HSE06 predicts that Zn on Hf's site near the interface of amorphous HfO2 on amorphous InGaZn4O7 (2.5 Å into the amorphous HfO2 from interface 1, at a site bonded to 7 O) (remark: one site in one model) has a total spin magnetisation in charge state +2 of 0.00 μ_B, a distance from the Zn atom to its nearest bonded neighbor, O, in the +2 charge state of 1.955 angstrom and an IAO charge of the Zn atom, charge state +2 of 1.52 e. HSE06+D3(BJ) predicts that interstitial H near the interface of amorphous SiO2 on monolayer MoS2 (0.4 Å into the monolayer MoS2 from interface 2, bonded to 1 O at charge +1, bonded to 1 S at charge -1) (remark: one site in one model) has a total spin magnetisation in charge state 0 of 1 μ_B, a distance from the H atom to its nearest bonded neighbor, S, in the 0 charge state of 1.375 angstrom, an IAO charge of the H atom, charge state 0 of 0.10 e and a highest Hirshfeld atomic spin density, on Mo, q = 0 of 0.69 μ_B. HSE06 predicts that Au on Si's site with added H near the HfO2/SiO2/Si0.75Ge0.25(001) interface, with Si0.75Ge0.25 strained to Si (3.0 Å into the Si0.75Ge0.25 from interface 1, the upper (001) face of Si0.75Ge0.25 against SiO2) (remark: one site in one model) has a total spin magnetisation in charge state 0 of 0.00 μ_B. HSE06 predicts that a near-interface arsenic vacancy in the Al2O3/In-terminated InAs(001) stack (5.1 Å into the InAs from interface 1, the upper cation-terminated (001) face of InAs against Al2O3, at a site bonded to 4 In) (remark: one site in one model; the defect moves or rebonds away from this site) has a total spin magnetisation in charge state -3 of 0.00 μ_B and a R_min(In-In) across the vacancy (charge -3) of 2.82 angstrom. HSE06 predicts that N3≡Si• + SH near the polar-face Si3N4/GaN interface (1.0 Å into the amorphous Si3N4 from interface 2, the N face, (000-1), of GaN against Si3N4) (remark: one site in one model; the passivant also bonds to other atoms) has a total spin magnetisation in charge state 0 of 0.00 μ_B. HSE06 predicts that interstitially incorporated O close to where an amorphous Al2O3 film meets bixbyite-phase In2O3(001) (7.5 Å into the bixbyite In2O3 from interface 1, bonded to 1 In + 2 O at charge +2, bonded to 4 In at charge -2) (remark: one site in one model) has a total spin magnetisation in charge state 0 of 0.00 μ_B, a minimum bond length at the O atom (O–O bond), charge state 0 of 1.456 angstrom and an IAO charge of the O atom, charge state 0 of -0.46 e. HSE06 gives an O vacancy with 2 N in place of 2 O beside it near the interface of amorphous Al2O3 on amorphous InGaZnO4 (6.4 Å into the amorphous InGaZnO4 from interface 1) (remark: one site in one model) a total spin magnetisation in charge state +6 of 0.00 μ_B. HSE06 gives N on O's site near the interface of amorphous HfO2 on amorphous InGa3Zn2O8 (2.3 Å into the amorphous InGa3Zn2O8 from interface 1, at a site bonded to 2 Ga + 1 In) (remark: one site in one model) a total spin magnetisation in charge state +2 of 1 μ_B, a distance from the N atom to its nearest bonded neighbor, O, in the +2 charge state of 1.326 angstrom, an IAO charge of the N atom, charge state +2 of -0.27 e and a highest Hirshfeld atomic spin density, on N, q = +2 of 0.64 μ_B.